Relaxed structures from a DFT study of an ordered monolayer of the alkyne C12H5F17 (R-C≡CH → RCC* + ½ H2, R = 1H,1H,2H,2H-perfluorodecyl) on bare RuAl(110)

They can include metastable forms, forms that only their symmetry keeps from distorting, and reference structures, such as a clean host or a free molecule. Many lattices were held, and may come from another functional. Learned potentials proposed many of the starting structures, and made any amorphous part.

A slab (20 Al, 24 C, 34 F, 8 H and 20 Ru atoms), relaxed in rev-vdW-DF2 with the first 20 atoms held:
106
Lattice="-8.9303 8.4196 0 -2.9768 -4.2098 0 0 0 42" pbc="T T F"
Ru -2.977 -2.105 1
Al -4.465 0 1
Al -1.488 0 1
Ru -8.93 2.105 1
Ru -5.954 2.105 1
Ru -2.977 2.105 1
Al -10.419 4.21 1
Al -7.442 4.21 1
Al -4.465 4.21 1
Ru -8.93 6.315 1
Al -4.465 -2.105 3.105
Al -1.488 -2.105 3.105
Ru -5.954 0 3.105
Ru -2.977 0 3.105
Ru 0 0 3.105
Al -7.442 2.105 3.105
Al -4.465 2.105 3.105
Ru -8.93 4.21 3.105
Ru -5.954 4.21 3.105
Al -7.442 6.315 3.105
Al -10.421 4.226 5.141
Ru -2.981 -2.078 5.229
Al -7.429 -0.01 5.152
Al -4.509 -0.006 5.195
Al -1.461 0.005 5.232
Ru -5.965 2.123 5.213
Ru -2.988 2.064 5.225
Al -7.432 4.232 5.234
Ru -8.922 6.323 5.227
Ru -8.907 2.121 5.253
Al -4.45 -2.046 7.337
Ru -6.072 -0.062 7.288
Al -4.532 2 7.344
Al -10.389 6.303 7.318
Al -7.453 6.29 7.32
Ru -2.986 0.002 7.395
Al -7.428 2.067 7.389
Ru -11.889 4.228 7.433
Ru -9.008 4.195 7.382
Ru -5.919 4.186 7.412
C -7.279 3.836 8.748
C -1.358 0.211 8.783
C -8.431 3.435 9.263
C -2.534 0.155 9.392
H -6.821 6.351 10.248
H -4.167 2.054 10.321
H -10.458 4.657 10.423
C -9.096 2.957 10.503
H -4.069 -0.624 10.584
C -3.231 0.085 10.691
C -3.788 1.45 11.164
H -8.346 2.539 11.196
C -9.86 4.114 11.176
F -6.074 0.836 11.387
H -2.552 -0.314 11.46
H -9.148 4.823 11.624
H -3.004 2.032 11.673
F -8.949 7.238 11.666
C -4.948 1.205 12.111
F -5.789 3.422 12.199
C -10.809 3.621 12.247
F -2.98 -2.714 12.351
F -4.655 0.146 12.946
C -5.325 2.42 13.015
F -10.219 2.656 13.033
C -11.31 4.775 13.171
F -7.522 1.643 13.527
F -4.176 2.848 13.626
F -1.584 -0.206 13.739
F -10.205 5.344 13.745
C -6.391 2.124 14.131
F -7.407 4.278 14.197
C -0.406 0.196 14.316
F -4.097 -1.76 14.557
F -5.883 1.166 14.956
C -6.801 3.361 15.008
F -8.817 7.584 15.036
C -3.704 -2.832 15.302
F -5.669 3.912 15.536
F -8.975 2.623 15.638
F -3.033 0.914 15.68
F -2.567 -2.511 15.986
C -7.79 3.02 16.189
C -1.855 1.07 16.35
F -8.516 5.281 16.431
F -5.053 -0.8 16.823
F -7.278 1.998 16.931
F -1.549 -0.092 16.995
C -8.071 4.219 17.163
C -5.014 -2.018 17.439
F -4.428 2.22 17.501
F -10.335 3.646 17.695
F -6.902 4.562 17.783
F -3.939 -2.059 18.281
C -3.337 2.047 18.299
C -9.131 3.918 18.279
F -9.751 6.215 18.667
F -3.372 0.793 18.841
F -6.423 0.13 19.019
F -8.732 2.832 19.002
C -9.368 5.084 19.297
C -3.476 3.069 19.477
F -8.253 5.337 20.017
F -4.67 2.854 20.077
F -10.353 4.706 20.145
F -5.474 -1.305 20.39

A slab (20 Al, 24 C, 34 F, 8 H and 20 Ru atoms), relaxed in rev-vdW-DF2 with the first 20 atoms held:
106
Lattice="-8.9303 8.4196 0 -2.9768 -4.2098 0 0 0 42" pbc="T T F"
Ru -2.977 -2.105 1
Al -4.465 0 1
Al -1.488 0 1
Ru -8.93 2.105 1
Ru -5.954 2.105 1
Ru -2.977 2.105 1
Al -10.419 4.21 1
Al -7.442 4.21 1
Al -4.465 4.21 1
Ru -8.93 6.315 1
Al -4.465 -2.105 3.105
Al -1.488 -2.105 3.105
Ru -5.954 0 3.105
Ru -2.977 0 3.105
Ru 0 0 3.105
Al -7.442 2.105 3.105
Al -4.465 2.105 3.105
Ru -8.93 4.21 3.105
Ru -5.954 4.21 3.105
Al -7.442 6.315 3.105
Al -10.422 4.226 5.142
Ru -2.982 -2.078 5.23
Al -7.428 -0.009 5.152
Al -4.51 -0.006 5.194
Al -1.461 0.004 5.231
Ru -5.965 2.124 5.213
Ru -2.988 2.064 5.226
Al -7.432 4.233 5.233
Ru -8.922 6.323 5.226
Ru -8.907 2.121 5.253
Al -4.45 -2.044 7.339
Ru -6.071 -0.059 7.288
Al -4.533 2.004 7.342
Al -10.39 6.303 7.317
Al -7.452 6.295 7.319
Ru -2.962 -4.19 7.434
Ru -2.989 0.002 7.39
Al -7.427 2.07 7.388
Ru -9.005 4.197 7.38
Ru -5.918 4.189 7.41
C -7.277 3.836 8.745
C -1.366 0.233 8.779
C -8.429 3.431 9.259
C -2.544 0.179 9.384
H -6.808 6.336 10.24
H -4.203 2.065 10.307
H -10.479 4.635 10.391
C -9.097 2.953 10.496
H -4.083 -0.613 10.562
C -3.251 0.103 10.678
C -3.824 1.462 11.151
H -8.348 2.55 11.199
C -9.883 4.103 11.153
F -6.108 0.833 11.359
H -2.576 -0.294 11.451
H -9.185 4.823 11.606
F -8.97 7.212 11.626
H -3.049 2.05 11.666
C -4.988 1.205 12.091
F -5.842 3.417 12.184
C -10.839 3.605 12.215
F -3.018 -2.732 12.304
F -4.696 0.143 12.922
C -5.377 2.413 12.998
F -7.272 6.856 13.009
C -11.355 4.759 13.13
F -7.568 1.611 13.502
F -4.233 2.844 13.617
F -1.637 -0.225 13.673
F -10.259 5.33 13.718
C -6.444 2.105 14.11
F -7.486 4.245 14.169
C -0.464 0.174 14.263
F -4.201 -1.799 14.498
F -5.927 1.153 14.935
C -6.873 3.337 14.985
F -8.882 7.56 14.982
C -3.777 -2.857 15.246
F -5.75 3.9 15.519
F -9.042 2.574 15.617
F -3.091 0.84 15.653
F -2.642 -2.504 15.918
C -7.861 2.987 16.163
C -1.909 1.026 16.309
F -8.56 5.261 16.397
F -5.141 -0.845 16.77
F -7.336 1.974 16.91
F -1.572 -0.125 16.957
C -8.153 4.187 17.133
C -5.077 -2.059 17.392
F -4.489 2.169 17.471
F -10.449 3.7 17.588
F -6.997 4.506 17.788
F -3.994 -2.078 18.223
C -9.251 3.894 18.212
C -3.392 1.99 18.261
F -9.75 6.207 18.662
F -3.417 0.729 18.786
F -8.921 2.766 18.904
F -6.484 0.063 19.008
C -9.46 5.034 19.265
C -3.526 2.996 19.452
F -8.363 5.193 20.035
F -4.711 2.768 20.065
F -10.499 4.687 20.06
F -5.513 -1.381 20.354

A slab (20 Al, 24 C, 34 F, 8 H and 20 Ru atoms), relaxed in rev-vdW-DF2 with the first 20 atoms held:
106
Lattice="2.9768 8.4196 0 -5.9535 4.2098 0 0 0 42" pbc="T T F"
Ru -2.977 2.105 1
Ru 0 2.105 1
Al -4.465 4.21 1
Al -1.488 4.21 1
Al 1.488 4.21 1
Ru -2.977 6.315 1
Ru 0 6.315 1
Al -1.488 8.42 1
Al 1.488 8.42 1
Ru -2.977 10.524 1
Ru 0 0 3.105
Al -1.488 2.105 3.105
Ru -2.977 4.21 3.105
Ru 0 4.21 3.105
Al -4.465 6.315 3.105
Al -1.488 6.315 3.105
Al 1.488 6.315 3.105
Ru -2.977 8.42 3.105
Ru 0 8.42 3.105
Al -1.488 10.524 3.105
Ru -0.007 2.123 5.214
Al -4.496 4.22 5.159
Al -1.49 4.193 5.219
Al -4.451 8.405 5.159
Al -1.477 8.406 5.227
Al 1.494 8.404 5.166
Ru -2.966 10.5 5.217
Ru -0.013 10.53 5.223
Ru -2.963 6.302 5.252
Ru -0.008 6.289 5.265
Ru -0.012 0.031 7.282
Al -1.48 2.127 7.327
Al -4.463 6.296 7.344
Al 1.495 6.37 7.34
Al -1.504 10.589 7.321
Ru -3.002 4.205 7.391
Ru 0.099 4.192 7.443
Al -1.503 6.234 7.355
Ru -2.98 8.498 7.411
Ru 0.036 8.503 7.384
C -1.451 7.707 8.596
C -1.63 4.3 8.735
C -1.474 9.054 8.892
C -0.456 4.379 9.387
H -4.579 3.357 9.898
C -1.412 9.62 10.299
H -3.127 10.97 10.344
C -2.042 10.994 10.545
H -0.347 9.647 10.596
C -0.039 4.527 10.804
H 1.053 4.62 10.9
H -0.355 6.676 11.001
H -1.906 8.886 10.957
H -1.833 5.704 11.175
H -0.337 3.606 11.343
C -0.761 5.742 11.423
F -4.886 5.348 11.882
F 2.126 8.45 11.953
C -1.811 11.391 11.986
F -3.434 3.157 12.208
C -5.523 4.27 12.446
F -2.226 10.374 12.823
C -0.639 5.791 12.933
F -2.491 7.271 12.954
F -0.445 8.138 13.087
F 0.682 5.712 13.323
F -1.295 4.719 13.5
C -1.245 7.11 13.516
F -1.323 1.895 13.904
C -5.593 4.433 14.007
F 0.786 2.564 14.133
C -0.129 1.624 14.511
F -4.347 4.2 14.514
F 2.474 7.699 14.482
F -3.087 8.877 14.99
C -1.397 7.198 15.072
F -0.973 9.538 15.248
F -2.292 6.244 15.464
F -0.183 6.932 15.634
C -1.897 8.596 15.596
C -0.311 1.705 16.073
F -2.066 3.317 16.066
F 0.028 4.065 16.19
F 1.775 9.167 16.466
C -0.831 3.086 16.6
F -5.053 5.66 16.649
F 2.041 6.038 17.096
C -2.107 8.683 17.151
F -1.848 11.065 17.207
F -2.985 7.711 17.536
C -2.674 10.067 17.64
F -0.905 8.467 17.758
C -0.953 3.177 18.161
F -2.824 4.691 18.272
F -0.807 5.573 18.29
F -1.758 2.172 18.617
F 0.285 3.044 18.717
C -1.553 4.52 18.692
F 1.297 7.545 19.2
C -2.814 10.2 19.195
F -5.603 4.177 19.32
C 2.541 7.351 19.687
F -3.633 9.211 19.659
F -1.585 10.071 19.776
F -1.548 4.481 20.045
F 2.473 7.32 21.038

A slab (12 Al, 12 C, 17 F, 4 H and 12 Ru atoms), relaxed in rev-vdW-DF2 with the first 12 atoms held:
57
Lattice="-5.9535 4.2098 0 -2.9768 -4.2098 0 0 0 42" pbc="T T F"
Ru -2.977 -2.105 1
Al -7.442 0 1
Al -4.465 0 1
Al -1.488 0 1
Ru -5.954 2.105 1
Ru -2.977 2.105 1
Al -4.465 -2.105 3.105
Al -1.488 -2.105 3.105
Ru -5.954 0 3.105
Ru -2.977 0 3.105
Ru 0 0 3.105
Al -4.465 2.105 3.105
Ru -5.965 -2.086 5.205
Ru -2.949 -2.101 5.23
Al -7.447 0.006 5.222
Al -4.458 -0.006 5.171
Al -1.492 0.031 5.179
Ru -5.974 2.107 5.249
Al -4.433 -2.139 7.298
Ru -2.991 0.008 7.291
Al -4.491 2.033 7.265
Al -1.493 -2.031 7.449
Ru -5.927 -0.108 7.405
Ru -5.951 4.174 7.391
C -7.407 0.63 8.646
C -7.46 -0.733 8.876
H -3.509 0.935 9.592
C -4.539 2.765 10.222
H -5.535 2.3 10.33
H -5.428 -2.06 10.371
C -3.455 1.696 10.406
H -7.415 -0.683 11.013
F -2.712 -1.127 11.054
F -1.301 0.448 11.736
C -3.621 0.965 11.719
F -4.854 0.328 11.761
C -2.525 -0.123 11.974
F -7.65 1.312 12.806
F -3.592 1.859 12.764
C -2.519 -0.737 13.418
F -6.172 2.861 13.4
C -1.454 -1.866 13.668
F -3.763 -1.251 13.662
F -2.268 0.27 14.301
F -6.491 -0.346 14.562
C -7.412 1.78 15.14
F -5.087 1.245 15.228
F -2.686 -2.98 15.377
C -6.319 0.691 15.432
F -1.258 -1.395 16.006
F -5.417 -2.051 16.397
C -6.352 0.114 16.89
F -4.02 -0.476 17.036
F -7.568 -0.461 17.121
C -5.266 -0.973 17.195
F -6.162 1.13 17.781
F -5.414 -1.366 18.482

A slab (12 Al, 12 C, 17 F, 4 H and 12 Ru atoms), relaxed in rev-vdW-DF2 with the first 12 atoms held:
57
Lattice="-5.9535 4.2098 0 -2.9768 -4.2098 0 0 0 42" pbc="T T F"
Ru -2.977 -2.105 1
Al -7.442 0 1
Al -4.465 0 1
Al -1.488 0 1
Ru -5.954 2.105 1
Ru -2.977 2.105 1
Al -4.465 -2.105 3.105
Al -1.488 -2.105 3.105
Ru -5.954 0 3.105
Ru -2.977 0 3.105
Ru 0 0 3.105
Al -4.465 2.105 3.105
Ru -5.952 -2.075 5.239
Ru -2.971 -2.121 5.21
Al -7.453 -0.006 5.23
Al -4.438 0.004 5.194
Al -1.505 0.008 5.154
Ru -5.958 2.093 5.231
Al -4.408 -2.061 7.346
Al -1.512 -2.126 7.332
Ru -2.886 0.02 7.295
Al -4.492 2.028 7.341
Ru -5.932 -0.028 7.437
Ru -0.042 -0.031 7.414
C -7.603 -0.205 8.761
C -6.438 -0.275 9.405
H -5.169 -2.463 10.189
H -3.883 -1.291 10.569
C -5.92 -0.486 10.776
C -4.889 -1.633 10.861
H -5.457 0.449 11.144
H -6.773 -0.702 11.44
F -1.062 -0.109 11.632
F -2.553 -2.757 12.175
C -4.855 -2.185 12.27
C -3.776 -3.289 12.502
F -3.112 1.463 12.572
F -4.636 -1.171 13.174
F -5.805 2.428 13.346
F -7.342 -0.196 13.945
C -0.728 0.353 13.966
C -5.586 3.463 14.212
F -1.946 -0.182 14.273
F -3.444 -2.816 14.809
F -4.67 0.757 15.122
F -6.216 -1.845 15.688
C -5.571 2.892 15.682
F -6.785 2.317 15.929
C -4.461 1.816 15.956
F -8.358 -0.281 16.548
F -3.565 -0.919 16.936
C -4.429 1.276 17.429
F -2.107 0.642 17.461
C -3.351 0.173 17.699
F -5.643 0.737 17.742
F -4.167 2.309 18.282
F -3.434 -0.189 19

A slab (12 Al, 12 C, 17 F, 4 H and 12 Ru atoms), relaxed in rev-vdW-DF2 with the first 12 atoms held:
57
Lattice="-5.9535 4.2098 0 -2.9768 -4.2098 0 0 0 42" pbc="T T F"
Ru -2.977 -2.105 1
Al -7.442 0 1
Al -4.465 0 1
Al -1.488 0 1
Ru -5.954 2.105 1
Ru -2.977 2.105 1
Al -4.465 -2.105 3.105
Al -1.488 -2.105 3.105
Ru -5.954 0 3.105
Ru -2.977 0 3.105
Ru 0 0 3.105
Al -4.465 2.105 3.105
Ru -2.965 -2.082 5.224
Al -7.461 -0.003 5.154
Al -4.479 -0.018 5.226
Al -1.455 -0.002 5.189
Ru -5.954 2.082 5.215
Ru -2.99 2.084 5.244
Al -4.452 -2.112 7.313
Ru -8.832 0.067 7.294
Al -4.513 2.138 7.345
Al -1.445 -2.004 7.372
Ru -5.99 0.006 7.416
Ru -2.95 0.028 7.409
C -4.617 0.236 8.752
C -3.452 0.493 9.345
H -6.577 -1.241 10.439
H -1.755 1.069 10.472
C -2.834 0.915 10.625
F -5.74 1.571 11.158
C -3.426 2.212 11.224
H -2.919 0.091 11.358
F -8.509 -0.008 11.772
H -5.676 -1.572 11.933
C -4.714 1.987 11.987
C -5.198 3.275 12.731
F -4.538 0.983 12.926
F -1.531 -1.559 12.975
F -4.307 -3.105 13.52
F -7.119 -0.447 13.452
C -6.415 3.101 13.705
C -0.9 0.202 14.458
F -6.089 2.167 14.641
F -3.136 -0.522 14.869
F -2.798 -3.487 15.107
F -5.835 -1.973 15.358
C -2.048 -0.011 15.516
C -2.482 1.297 16.274
F -1.621 -0.908 16.451
F -4.765 0.655 16.612
F -4.383 -2.444 16.976
F -7.464 -0.84 17.2
C -3.665 1.103 17.283
C -4.096 2.399 18.054
F -3.309 0.179 18.221
F -6.065 -1.342 18.821
F -5.139 2.081 18.854

A slab (28 Al, 24 C, 34 F, 8 H and 28 Ru atoms), relaxed in rev-vdW-DF2 with the first 28 atoms held:
122
Lattice="-8.9303 4.2098 0 -2.9768 -8.4196 0 0 0 42" pbc="T T F"
Ru -5.954 -6.315 1
Ru -2.977 -6.315 1
Al -10.419 -4.21 1
Al -7.442 -4.21 1
Al -4.465 -4.21 1
Al -1.488 -4.21 1
Ru -8.93 -2.105 1
Ru -5.954 -2.105 1
Ru -2.977 -2.105 1
Al -7.442 0 1
Al -4.465 0 1
Al -1.488 0 1
Ru -8.93 2.105 1
Ru -5.954 2.105 1
Al -4.465 -6.315 3.105
Ru -8.93 -4.21 3.105
Ru -5.954 -4.21 3.105
Ru -2.977 -4.21 3.105
Al -10.419 -2.105 3.105
Al -7.442 -2.105 3.105
Al -4.465 -2.105 3.105
Al -1.488 -2.105 3.105
Ru -8.93 0 3.105
Ru -5.954 0 3.105
Ru -2.977 0 3.105
Ru 0 0 3.105
Al -7.442 2.105 3.105
Al -4.465 2.105 3.105
Ru -5.958 -6.31 5.225
Ru -2.978 -6.315 5.219
Al -10.431 -4.208 5.235
Al -7.435 -4.217 5.151
Al -4.469 -4.225 5.238
Ru -8.927 -2.136 5.233
Ru -5.948 -2.112 5.208
Ru -2.982 -2.135 5.228
Al -10.396 -0.007 5.2
Al -7.449 -0.011 5.197
Al -4.459 0.006 5.207
Al -1.504 -0.009 5.17
Ru -8.929 2.12 5.202
Ru -5.957 2.119 5.229
Al -4.454 -6.296 7.33
Al -7.424 -2.071 7.334
Al -1.454 -2.092 7.325
Al -10.453 -2.03 7.324
Al -4.498 -1.987 7.314
Ru -8.907 0.013 7.315
Ru -2.919 0.028 7.306
Ru -5.969 0.054 7.299
Al -7.473 2.114 7.322
Ru -2.971 -8.387 7.427
Al -7.422 -6.322 7.381
Ru -8.864 -4.198 7.402
Ru -5.954 -4.186 7.414
Ru -2.959 -4.164 7.418
C -4.63 -3.716 8.738
C -10.522 -4.058 8.779
C -3.459 -3.393 9.281
C -9.334 -3.991 9.374
H -2.79 -0.788 9.615
H -8.51 -1.606 10.069
C -2.874 -2.798 10.51
H -7.602 -4.03 10.601
H -1.796 -3.015 10.555
C -3.102 -1.272 10.572
C -8.655 -3.714 10.662
H -4.164 -1.035 10.735
F -4.694 -6.893 10.895
C -8.741 -2.203 10.973
H -9.761 -1.939 11.293
H -3.347 -3.261 11.393
F -0.924 -0.901 11.43
F -7.634 0.506 11.41
H -9.141 -4.283 11.473
F -6.454 -1.928 11.568
C -2.264 -0.666 11.672
F -3.749 1.215 11.72
C -2.43 0.878 11.869
C -7.751 -1.783 12.039
C -7.946 -0.299 12.481
F -3.387 -5.335 12.715
F -5.545 -4.808 12.75
F -9.276 -0.133 12.775
F -2.573 -1.268 12.882
F -6.218 2.31 13.109
F -7.856 -2.575 13.164
C -4.925 -7.057 13.281
C -4.57 -5.536 13.374
F -3.803 -7.757 13.617
F -5.817 -0.196 13.57
F -8.393 2.207 13.56
C -7.119 0.183 13.72
C -7.164 1.745 13.924
F -2.935 1.09 14.186
F -4.506 -2.739 14.272
F -2.498 -3.675 14.518
F -10.306 -3.987 14.589
F -7.624 -0.42 14.835
C -4.428 -5.034 14.862
C -3.769 -3.622 15.012
F -8.239 -4.478 15.213
F -5.675 -4.989 15.407
C -6.889 2.209 15.395
C -9.556 -4.669 15.504
F -3.672 -5.937 15.555
F -5.821 1.517 15.885
F -1.995 -1.439 15.955
F -4.08 -0.753 16.123
F -7.989 1.92 16.149
F -9.669 -1.794 16.168
C -3.677 -3.09 16.483
C -3.164 -1.616 16.61
C -9.854 -4.066 16.916
F -11.204 -3.986 17.086
F -4.904 -3.133 17.077
F -2.819 -3.891 17.18
F -7.923 -2.652 17.197
C -9.271 -2.633 17.15
F -9.328 -4.89 17.871
F -2.97 -1.344 17.92
F -9.735 -2.167 18.332

A slab (28 Al, 24 C, 34 F, 8 H and 28 Ru atoms), relaxed in rev-vdW-DF2 with the first 28 atoms held:
122
Lattice="8.9303 8.4196 0 -5.9535 4.2098 0 0 0 42" pbc="T T F"
Ru -2.977 2.105 1
Ru 0 2.105 1
Al -4.465 4.21 1
Al -1.488 4.21 1
Al 1.488 4.21 1
Al 4.465 4.21 1
Ru -2.977 6.315 1
Ru 0 6.315 1
Ru 2.977 6.315 1
Ru 5.954 6.315 1
Al 1.488 8.42 1
Al 4.465 8.42 1
Al 7.442 8.42 1
Ru 2.977 10.524 1
Ru 0 0 3.105
Al -1.488 2.105 3.105
Al 1.488 2.105 3.105
Ru -2.977 4.21 3.105
Ru 0 4.21 3.105
Ru 2.977 4.21 3.105
Al -1.488 6.315 3.105
Al 1.488 6.315 3.105
Al 4.465 6.315 3.105
Ru 0 8.42 3.105
Ru 2.977 8.42 3.105
Ru 5.954 8.42 3.105
Al 1.488 10.524 3.105
Al 4.465 10.524 3.105
Ru -2.97 2.127 5.213
Ru 0.002 2.084 5.211
Al -4.476 4.193 5.225
Al -1.458 4.201 5.199
Al 1.499 4.205 5.203
Al 4.434 4.2 5.152
Ru -2.979 6.275 5.225
Ru 0.005 6.331 5.217
Ru 2.981 6.329 5.228
Ru 5.944 6.287 5.218
Al 1.493 8.411 5.232
Al 4.488 8.414 5.2
Al 7.413 8.417 5.158
Ru 2.966 10.517 5.244
Al 1.485 2.217 7.3
Ru 0.032 4.255 7.303
Ru 3.066 4.252 7.301
Al -1.48 6.302 7.349
Al 1.51 6.313 7.342
Ru 6.032 8.484 7.299
Al 4.479 10.529 7.308
Al 1.439 10.589 7.322
Ru -0.024 0.05 7.401
Al -1.48 2.191 7.355
Ru -2.967 4.239 7.412
Al 4.484 6.413 7.375
Ru -0.057 8.419 7.391
Ru 3.007 8.475 7.43
C -4.613 4.603 8.718
C 1.296 8.815 8.703
C -3.451 4.943 9.29
C 2.411 9.291 9.259
H 2.529 3.407 9.814
H 7.281 7.367 10.001
H 3.717 10.611 10.322
C -2.966 5.603 10.531
H -1.871 5.727 10.514
C 2.787 10.042 10.489
H 1.19 2.612 10.681
C 2.282 2.754 10.681
C 1.632 10.984 10.884
F 6.576 9.483 11.115
F 2.69 5.775 11.224
H 0.757 10.403 11.218
H 3.001 9.324 11.303
H -3.214 4.962 11.397
F 0.71 4.817 11.542
F -5.822 4.3 11.595
C 2.666 3.496 11.937
C 1.992 4.909 12.029
C 7.958 7.757 11.968
F -1.922 7.891 12.006
C 6.805 8.771 12.269
F 0.74 7.36 12.499
F 5.67 8.055 12.558
F -3.591 2.847 12.664
F -0.822 2.174 13.079
F 2.303 2.77 13.057
F 2.346 11.306 13.129
C -1.868 1.365 13.434
F 2.743 7.741 13.358
C 1.914 5.499 13.471
C 1.582 7.04 13.526
C -3.097 2.27 13.804
F -2.032 4.37 14.108
F 0.945 4.815 14.146
F 3.113 5.302 14.092
F 0.232 9.576 14.066
F 4.871 9.89 14.337
F -4.651 4.794 14.505
F 7.398 9.079 14.55
C -2.734 3.431 14.809
F -0.372 6.957 14.862
C 0.898 7.447 14.881
C 0.825 8.987 15.151
F 2.093 9.47 15.288
C -3.961 4.138 15.483
F 5.154 7.3 15.669
F -1.94 2.933 15.801
F 1.598 6.864 15.902
F 0.993 2.818 16.055
F 4.151 11.629 16.055
F -2.513 5.924 16.207
F 4.71 4.677 16.379
C 0.023 9.386 16.439
C -3.564 5.156 16.611
C 5.843 6.717 16.677
F 7.053 7.305 16.786
C 1.238 1.919 17.031
F 0.103 1.235 17.3
F 0.659 8.857 17.525
F -3.194 4.452 17.719
F 5.162 6.912 17.829
F 1.618 2.587 18.143

A slab (28 Al and 28 Ru atoms), relaxed in rev-vdW-DF2 with the first 28 atoms held:
56
Lattice="8.9303 8.4196 0 -5.9535 4.2098 0 0 0 42" pbc="T T F"
Ru -2.977 2.105 1
Ru 0 2.105 1
Al -4.465 4.21 1
Al -1.488 4.21 1
Al 1.488 4.21 1
Al 4.465 4.21 1
Ru -2.977 6.315 1
Ru 0 6.315 1
Ru 2.977 6.315 1
Ru 5.953 6.315 1
Al 1.488 8.42 1
Al 4.465 8.42 1
Al 7.442 8.42 1
Ru 2.977 10.524 1
Ru 0 0 3.105
Al -1.488 2.105 3.105
Al 1.488 2.105 3.105
Ru -2.977 4.21 3.105
Ru 0 4.21 3.105
Ru 2.977 4.21 3.105
Al -1.488 6.315 3.105
Al 1.488 6.315 3.105
Al 4.465 6.315 3.105
Ru 0 8.42 3.105
Ru 2.977 8.42 3.105
Ru 5.954 8.42 3.105
Al 1.488 10.524 3.105
Al 4.465 10.524 3.105
Ru -2.977 2.105 5.203
Ru 0 2.104 5.202
Al -4.464 4.209 5.208
Al -1.488 4.209 5.209
Al 1.487 4.209 5.208
Al 4.466 4.21 5.208
Ru -2.976 6.314 5.203
Ru 0 6.314 5.203
Ru 2.976 6.314 5.203
Ru 5.953 6.315 5.203
Al 1.489 8.419 5.208
Al 4.464 8.419 5.208
Al 7.441 8.419 5.207
Ru 2.977 10.525 5.202
Ru 0 0.001 7.314
Al -1.488 2.106 7.33
Al 1.489 2.106 7.33
Ru -2.978 4.209 7.315
Ru 0.001 4.209 7.316
Ru 2.978 4.21 7.314
Al -1.488 6.313 7.33
Al 1.488 6.315 7.33
Al 4.465 6.316 7.33
Ru -0.001 8.42 7.315
Ru 2.976 8.42 7.315
Ru 5.954 8.42 7.314
Al 1.488 10.525 7.33
Al 4.464 10.524 7.33

A slab (28 Al, 24 C, 34 F, 8 H and 28 Ru atoms), relaxed in rev-vdW-DF2 with the first 28 atoms held:
122
Lattice="-8.9303 4.2098 0 -2.9768 -8.4196 0 0 0 42" pbc="T T F"
Ru -5.954 -6.315 1
Ru -2.977 -6.315 1
Al -10.419 -4.21 1
Al -7.442 -4.21 1
Al -4.465 -4.21 1
Al -1.488 -4.21 1
Ru -8.93 -2.105 1
Ru -5.954 -2.105 1
Ru -2.977 -2.105 1
Al -7.442 0 1
Al -4.465 0 1
Al -1.488 0 1
Ru -8.93 2.105 1
Ru -5.954 2.105 1
Al -4.465 -6.315 3.105
Ru -8.93 -4.21 3.105
Ru -5.954 -4.21 3.105
Ru -2.977 -4.21 3.105
Al -10.419 -2.105 3.105
Al -7.442 -2.105 3.105
Al -4.465 -2.105 3.105
Al -1.488 -2.105 3.105
Ru -8.93 0 3.105
Ru -5.954 0 3.105
Ru -2.977 0 3.105
Ru 0 0 3.105
Al -7.442 2.105 3.105
Al -4.465 2.105 3.105
Ru -5.942 -6.317 5.213
Ru -2.967 -6.315 5.202
Al -10.435 -4.214 5.206
Al -7.425 -4.219 5.226
Al -4.451 -4.212 5.169
Ru -8.918 -2.129 5.23
Ru -5.954 -2.107 5.225
Ru -2.984 -2.085 5.229
Al -10.417 -0.002 5.21
Al -7.456 0.003 5.167
Al -4.473 0.01 5.234
Al -1.482 0.008 5.213
Ru -8.941 2.106 5.198
Ru -5.965 2.112 5.216
Ru -3.024 -4.268 7.295
Al -4.492 -2.184 7.325
Al -10.408 -2.081 7.342
Al -1.494 -2.14 7.334
Ru -8.877 0.036 7.293
Ru -0.004 0 7.309
Al -4.461 2.098 7.26
Al -4.481 -6.38 7.365
Ru -5.929 -4.258 7.406
Ru -8.922 -4.189 7.4
Al -7.396 -2.05 7.353
Ru -5.988 0.044 7.4
Ru -2.982 -0.023 7.423
Al -7.444 2.169 7.357
C -4.683 -0.496 8.725
C -7.256 -3.816 8.752
C -3.543 -0.98 9.214
C -8.433 -3.579 9.319
H -2.238 -2.416 10.082
H -10.97 -4.148 10.314
H -4.921 -2.842 10.341
H -9.478 -2.13 10.446
C -3.045 -1.728 10.4
F -6.585 2.16 10.405
C -9.05 -3.141 10.594
F -3.178 -4.672 10.845
C -10.195 -4.037 11.094
C -4.179 -2.515 11.088
H -2.569 -1.023 11.105
H -8.273 -3.051 11.372
C -6.755 2.993 11.502
F -8.027 0.03 11.716
F -5.919 -4.525 11.82
C -3.673 -3.762 11.774
H -4.703 -1.887 11.829
F -9.013 2.401 11.936
F -4.69 -6.8 12.007
H -10.661 -3.56 11.971
F -8.515 -5.37 12.145
C -7.75 2.283 12.461
C -4.787 -4.484 12.588
F -2.632 -3.475 12.632
C -7.48 0.761 12.735
F -6.136 0.523 12.762
C -4.477 -5.946 13.057
F -3.165 -6.039 13.424
F -9.369 -1.617 13.434
F -3.29 -0.04 13.5
F -5.045 -3.718 13.698
F -7.175 -1.881 13.674
F -7.719 2.954 13.656
F -6.631 -5.927 14.086
C -8.091 0.278 14.102
C -8.283 -1.272 14.191
C -5.365 -6.395 14.273
F -1.225 -0.06 14.315
F -9.308 0.866 14.274
C -2.47 0.474 14.468
F -8.53 -3.993 14.693
F -7.256 0.67 15.111
F -2.731 -2.233 15.273
F -4.792 -1.398 15.252
F -4.845 -5.845 15.412
F -10.456 -3.179 15.45
C -9.115 -3.253 15.68
C -8.518 -1.804 15.651
C -3.6 -1.396 15.911
C -3.026 0.058 15.881
F -4.027 0.916 16.239
F -7.327 -1.808 16.316
F -9.379 -0.965 16.296
F -2.014 0.156 16.79
F -9.66 -5.141 17.007
C -8.905 -4.021 17.025
F -7.613 -4.377 17.182
F -4.523 -3.148 17.214
C -3.853 -1.981 17.339
F -2.689 -2.219 17.978
F -9.285 -3.252 18.071
F -4.598 -1.127 18.077
